Calculated properties

Within r2SCAN, an In atom (bonded to 5 O and 1 H; to 6 O without the defect; 1.97 Å from the defect) at an O vacancy holding one H (charge -1; as H on metal; the missing O was bonded to 3 In and 1 Zn; nearest metals In at 2.0 Å, In at 2.1 Å, Zn at 2.4 Å, Zn at 3.2 Å and Zn at 3.2 Å) in amorphous In-Ga-Zn oxide (In:Ga:Zn = 2:1:3) (remark: not checked against measurements; a learned potential made the glass; it may ionize in a larger cell; metals trap two of the electrons, and in HSE06 such forms are almost never as stable as charge +1; includes a lasting rearrangement of the glass; without the cell's charged background, about 0.2 eV higher per unit of positive charge; with the core hole its sign may differ) is found to have an initial-state In 1s core-level shift (CLS) from the mean In binding energy in the defect-free film of -0.06 eV and an initial-state chemical shift of the In 1s XPS binding energy from the same atom's defect-free value of 0.17 eV. Within PBE0-D4//rev-vdW-DF2, solid Er(C14H26NO2)3 (C14H26NO2 has SMILES COCCN=C(C=C([O-])C(C)(C)C)C(C)(C)C) (molecular crystal, space group P21/c, 4 formula units per primitive cell) (remark: the same calculation in rev-vdW-DF2 missed its lab check on differences between like compounds) is found to have a ΔE_sub (static, no vibrations) of 151.0 kJ/mol, a latent heat of sublimation at 298 K, estimated by subtracting 2RT from the static energy of 146.0 kJ/mol and a DFT-D4 dispersion term in the electronic sublimation energy of 186.6 kJ/mol. loss of the acetylacetonate ligand from Rh(acac)(CO)₂* to give Rh(CO)₂* + acac* on Rh(111) bearing 11.4 preadsorbed Al per nm² (1.57 nm² cell, acac: acetylacetonate) was studied in harmonic transition-state theory on r²SCAN+rVV10//rev-vdW-DF2 (remark: the same calculation in rev-vdW-DF2 missed its lab check on clean surfaces' barriers; the surface itself rearranges; a bond is so stretched that an adsorbate may be little more than its pieces; it may split as it lands; the layer has a lower arrangement that the search missed; the barrier may be far too high, as the path may not begin at the reactant's lowest pose; the layer rearranges into a higher form than its reference, and a lower one may exist; the search may have missed a lower arrangement of the layer; the slab's lower magnetic state isn't used; may be too fast, as any rise to the separated fragments isn't counted), where its decadic logarithm of the forward rate coefficient in s⁻¹ at 200 °C equals 7.6, its decadic logarithm of the forward rate coefficient in s⁻¹ at 300 °C equals 8.4 and its decadic logarithm of the forward rate coefficient in s⁻¹ at 400 °C equals 9.1. The band of the antisymmetric P-H stretch of PH2 bonded to Si (one mode per cell) at the reacting site after the step PH3(g) → PH2* + H* (at the two atoms of one dimer (bare Si and bare Si)) on clean Si₀.₂₅Ge₀.₇₅(001)-2×1 (2.5 nm² cell) was studied in PBEsol (remark: not checked against measurements; the product may have lower forms; rough, from few k-points), where its per-cell infrared absorption intensity summed over x and y in the surface plane equals 2.0 km/mol. Within HSE06 ΔSCF on r²SCAN+rVV10 geometries, a C atom (in C6H18N3Ti; bonded to 3 H and N; one of 6 alike) of the adsorbed product of the step O-H* + Ti(NMe2)4 → O-Ti(NMe2)3* + HNMe2 on hydroxylated bixbyite In₂O₃(111) substrate with 3.4 × 10¹⁴ bridging OH groups/cm² (coverage 0.56 per nm²) (remark: its lab check passed, but had no case like this; the product may have lower forms) is found to have a C 1s core-level binding energy (CLBE, from the surface's pre-adsorption vacuum level, aligned to one measured peak) of 289.83 eV. interfacial Cl in the Cu(111)/Al₂O₃(0001) coincidence interface (alpha polymorph of Al₂O₃, O-terminated) (substituting for Cu 2.4 Å from the interface plane, one solute atom per 0.72 nm², matched at 13:4 surface cells, rotated by 13.9°, Al2O3 strained by -4.2% and -4.2%) was studied in r2SCAN (remark: not checked against measurements; an idealized interface, with no sites tried inside the Al2O3; the host has moments that may be an artifact), where its segregation energy relative to a substitutional site in bulk Cu (negative = favorable segregation) equals -0.37 eV. Within transition-state theory on RPBE//r²SCAN+rVV10, the etch step (*N)3Si(OH) + H2O(g) → (*N)2Si(OH)2 + *NH (H2O breaking the Si-N back bond) on NH₂/NH-terminated a-Si₃N₄ (4.3 NH₂ nm⁻², 4.3 NH nm⁻²) (at the Si that starts bonded to O at 1.65, N at 1.74, N at 1.75 and N at 1.77 Å, whose 1.77 Å bond breaks, 1.16 nm² cell) (remark: r2SCAN+rVV10 missed its lab check on barriers; a lower path may exist; its edge-sharing tetrahedra may be unusually reactive; one patch of a glass that a learned potential made; one site of one small amorphous model; the surface is metastable, as it has a lower form) is found to have a log10 of the reaction rate per free site in s⁻¹ from the gas phase at 1 Torr and 25 °C of -34.8, a log10 of the reaction rate per free site in s⁻¹ from the gas phase at 1 Torr and 250 °C of -19.3 and a log10 of the reaction rate per free site in s⁻¹ from the gas phase at 1 Torr and 600 °C of -10.9. An ordered monolayer of the carboxylic acid C12H25NO2 (R-COOH → RCOO* + H*, R = 11-aminoundecyl, H* on a surface anion) on bare (101̄0) surface of GaN (4.06 molecules per nm², 2 per cell) was studied in rev-vdW-DF2 (remark: this kind of calculation missed its lab check), where its monolayer thickness (top atom of the uncoated surface to top atom of the molecules, excluding H) equals 13.6 angstrom. Within HSE06, Mn on the Ga site (MnGa) in indium gallium zinc oxide in P2/m (Ga and Zn ordered in rows, charge -1, spin 5/2, about Cs symmetry, nucleus: In with 6 O at 2.17 to 2.23 Å, 3.66 Å from the atom with the most spin) (remark: the isotropic part lacks core polarization) is found to have an isotropic hyperfine coupling constant a_iso for ¹¹⁵In of 8.12 MHz and an axial hyperfine parameter b for indium-115 (with A∥ = a + 2b) of 0.43 MHz. Within HSE06-D3(BJ)//r²SCAN+rVV10, the etch step (*Ge)(*Si)(*SiH)GeH + HF(g) → (*Ge)(*Si)GeHF + *SiH2 (HF breaking the Ge-Si dimer bond) on H-covered Si₀.₅Ge₀.₅(100) surface (2×1, 1 H on each dimer atom) (at the Ge that starts bonded to H at 1.54, Si at 2.40, Si at 2.46 and Ge at 2.44 Å, whose 2.46 Å bond breaks, 1.22 nm² cell) (remark: its k-points omit Γ, so the gap may be too wide; one random arrangement of the alloy) is found to have a computed E_gap (thin slab, incl. surface states, before reaction) of 2.07 eV, a highest occupied level of the slab relative to the vacuum level before reaction of -5.26 eV, a position of the slab's lowest empty level prior to reaction, with the vacuum level set to zero of -3.19 eV, a computed HOMO–LUMO gap of the thin slab at the transition state, including surface states of 1.88 eV and a computed E_gap (thin slab, incl. surface states, products adsorbed) of 2.14 eV. Within r²SCAN with semicore states, a Zn atom (bonded to 4 O at 1.89 to 2.00 Å) in non-crystalline Ga-Zn oxide of metal composition Ga:Zn = 1:1 (defect-free, quenched sample 8) (remark: such values missed their lab check; a learned potential made the glass) is found to have a ⁶⁷Zn quadrupolar coupling constant C_Q of -17.4 MHz. Within harmonic transition-state theory on RPBE//rev-vdW-DF2, the reaction AlH3(N(CH3)3)* → AlH2(N(CH3)3)* + H* on Al/Rh-terminated RhAl(110) precovered with 15.8 Rh per nm² (1.01 nm² cell) (remark: may be too fast, as any rise to the separated fragments isn't counted) is found to have a log10 γ at 300 °C, γ = reaction probability per gas-surface collision of 0.0. Within ωB97M-V/SMD//B3LYP-D4, the aqueous reaction CH3COOH + SiF(OSiH3)3 → SiF(OSiH3)2(OC(O)(CH3)) + SiH3(OH) (undissociated molecules at 1 mol/L in pure water, no explicit solvent) (remark: checked against only a few measurements) is found to have a Gibbs free energy of reaction at 25 °C of 29.3 kJ/mol and a reaction energy (electronic, no ZPE or thermal corrections) of 24.4 kJ/mol. The reaction O-H* + VO(OiPr)3 → O-VO(OiPr)2* + iPrOH (first ligand exchange) on hydroxylated monoclinic HfO2(-111), with 2.3 terminal OH and 2.3 bridging OH per nm² (1.31 nm² cell) was studied in RPBE//r²SCAN+rVV10 (remark: r2SCAN+rVV10 missed its lab check on barriers), where its Ea (relative to the adsorbed state) equals 0.35 eV and its ETS − E(separated reactants) equals 1.01 eV. An interstitial O atom (Oᵢ) in 2H-aluminium nitride (net spin 1 μB at charge +1 and 0 μB at charge 0) was studied in HISS (remark: the same atoms are lower as another defect; other motions may carry the capture; such barriers missed their lab check, and real ones can be far lower), where its electron capture barrier from Marcus theory (initial charge state +1) equals 2.05 eV. Within ωB97M-V//ωB97X-D3(BJ), the gas-phase dissociation NiF(iPr-amd)⁺ → NiF⁺ + iPr-amd (iPr-amd: N,N'-diisopropylacetamidinato) (remark: not checked against measurements; a ground state's spin is unsure) is found to have a reaction energy for dissociation at 0 K of 5.46 eV. An O atom (neighbours Zn at 1.96 Å (which has 5 O), In at 2.10 Å (6 O), In at 2.22 Å (6 O)) in a-InGaZnO (In:Ga:Zn = 3:1:2) (defect-free, quenched sample 6, 1 eV broadening, energy scale calibrated to ZnO's measured peak) was studied in LAK with a full core hole on r²SCAN geometries (remark: not checked against measurements; a learned potential made the glass), where its peak absorption cross section at the oxygen K edge (1st peak out of 4) equals 0.82 Mb, its absolute height of the 2nd of 4 peaks in the oxygen K-edge absorption spectrum equals 0.85 Mb, its σ_peak (O K-edge XAS, peak 3 of 4) equals 0.56 Mb and its absolute height of the 4th of 4 oxygen K-edge XAS peaks equals 0.69 Mb. An O atom (bonded to 3 Ga and 1 Zn; 2.91 Å from the defect) at interstitial H (charge -1; as H on metal; nearest metals Ga at 1.5 Å, Ga at 2.6 Å, Ga at 2.8 Å, Ga at 3.4 Å and Zn at 3.4 Å) in amorphous In-Ga-Zn oxide (In:Ga:Zn = 1:2:1) was studied in LAK on r²SCAN geometries (remark: such values missed their lab check; a learned potential made the glass; usually not the lowest form at this charge; includes a lasting rearrangement of the glass), where its C_Q(¹⁷O) equals 2.81 MHz. A defect pair of an interstitial H atom and Ge on the Y site (Hᵢ–Ge_Y) in cubic yttrium(III) oxide in Ia3̄ (charge 0, on the Y site with 6 O at 2.28 Å) was studied in r2SCAN (remark: such values missed their lab check), where its O 1s binding energy shift relative to defect-free bulk in the initial-state approximation (single atom 2.0 Å from the defect centre) equals 1.06 eV, its O 1s binding energy shift relative to defect-free bulk in the initial-state approximation (single atom 2.3 Å from the defect centre) equals 0.51 eV, its O 1s binding energy shift relative to defect-free bulk in the initial-state approximation (single atom 2.4 Å from the defect centre) equals 0.56 eV, its O 1s binding energy shift relative to defect-free bulk in the initial-state approximation (single atom 2.6 Å from the defect centre) equals -0.55 eV, its O 1s binding energy shift relative to defect-free bulk in the initial-state approximation (single atom 2.7 Å from the defect centre) equals -0.52 eV and its O 1s binding energy shift relative to defect-free bulk in the initial-state approximation (single atom 2.9 Å from the defect centre) equals 0.86 eV. In adatom on bare TiN(111), Ti-terminated was studied in transition-state theory on r²SCAN+rVV10 with rev-vdW-DF2's prefactor (remark: this method missed its lab check on barriers; the program warned about an electronic state; the slab's magnetism may be an artefact; only a scale, as the barrier is under 3 kT), where its rate constant k_hop(100 °C) per path, easiest direction equals 1.4e+11 s⁻¹, its rate constant k_hop(250 °C) per path, easiest direction equals 2.9e+11 s⁻¹ and its rate constant k_hop(400 °C) per path, easiest direction equals 4.2e+11 s⁻¹. Within r²SCAN+rVV10, Sc-doped antipolar orthorhombic Pbca Hf₀.₂₅Zr₀.₇₅O₂ with 6.25% Sc on the cation sites and 1.56% charge-compensating O vacancies on the O sites (stress-free, one quasi-random Zr23Hf7Sc2O63 cell) (remark: not checked against measurements) is found to have a shortest pseudocubic lattice parameter of 5.024 angstrom, an intermediate pseudocubic lattice constant of 5.086 angstrom and a longest pseudocubic lattice parameter of 5.243 angstrom. An isolated [110] nanowire with a diameter of 0.99 nm, made of Os₂Al₃ in I4/mmm (25 atoms per repeat, as Al15Os10, 300 K, current along the wire) was studied in PBEsol on rescaled r²SCAN geometries (remark: not checked against measurements; partly reconstructed from the ideal cut; functionals differ widely on its moments), where its ballistic Landauer conductance at μ − EF = -0.2 eV equals 4.35 G₀, its ballistic Landauer conductance at μ − EF = -0.1 eV equals 4.25 G₀, its ballistic Landauer conductance at μ − EF = +0.1 eV equals 3.23 G₀ and its ballistic Landauer conductance at μ − EF = +0.2 eV equals 3.73 G₀. An O atom (bonded to 2 Ga and 1 Zn; 2.81 Å from the defect) at an O vacancy holding one H (charge -1; as H on metal; the missing O was bonded to 2 In, 1 Ga and 1 Zn; nearest metals Ga at 1.9 Å, Zn at 2.1 Å, In at 2.2 Å, In at 2.4 Å and In at 3.6 Å) in a-InGaZnO (In:Ga:Zn = 3:2:1) was studied in r2SCAN (remark: not checked against measurements; a learned potential made the glass; it may ionize in a larger cell; metals trap two of the electrons, and in HSE06 such forms are almost never as stable as charge +1; without the cell's charged background, about 0.2 eV higher per unit of positive charge; with the core hole its sign may differ), where its initial-state O 1s core-level shift (CLS) from the mean O binding energy in the defect-free film equals 0.31 eV and its initial-state chemical shift of the O 1s XPS binding energy from the same atom's defect-free value equals 0.01 eV. Within PBEsol on rescaled r²SCAN geometries, He bound to the N vacancy in molybdenum mononitride in Pnma (He next to 4 Mo and 3 N, including the vacancy's formation, He taken from He gas, removed N referred to the pure element) (remark: not checked against measurements; the defect's cell may have distorted, which slightly raises its energy) is found to have a solution energy without ZPE correction of 5.78 eV and an energy of solution corrected for zero-point vibrations using r2SCAN frequencies of 5.88 eV.